- B out-diffusion at the Ni-terminated (100) face of δ-Ni2Si, b<a<c axes, B at 1.9 atoms per nm², from the minimum-energy site in the 0–2.15 Å depth range to the minimum-energy site at the surface: r2SCAN+rVV10 on rescaled rev-vdW-DF2 geometries (remark: not checked against measurements) overall barrier (without zero-point energy) 1.36 eV
- fluorinated α-phase Al2O3(0001) with 10.2 F per square nanometre, ligand transfer F* + TiCl4 → Cl* + TiFCl3, which hands Cl to a top Al atom (originally bonded to 2 O and 2 F), cell area 1.37 nm²: r2SCAN+rVV10 (remark: this method missed its lab check on barriers; a higher saddle may lie on the way; a lower path may exist; a more strongly bound state lies off this path; the starting site has a lower form) overall barrier (largest rise from any state to a later one, desorption included) 1.01 eV
- H in-diffusion at Rh(211) (stepped surface), 1.4 H/nm², most stable site at depth ≤ 2.15 Å → most stable site at 2.15–4.3 Å depth: rev-vdW-DF2 (remark: this method missed its lab check) overall barrier (without zero-point energy) 0.54 eV, zero-point correction to the barrier 0.06 eV, rate prefactor (300 °C) 7.4e+12 s⁻¹
- hydroxylated monoclinic HfO2(-111), with 2.3 terminal OH and 2.3 bridging OH per nm², reaction O-H* + Sb(OEt)3 → O-Sb(OEt)2* + EtOH (first ligand exchange), 1.31 nm² cell: rev-vdW-DF2//r2SCAN+rVV10 (remark: r2SCAN+rVV10 missed its lab check on barriers; other bonds change too; the path ends above the lowest product, and the step's own rise may be far lower; the saddle may be that of another motion) overall barrier (largest rise from any state to a later one, desorption included) 1.17 eV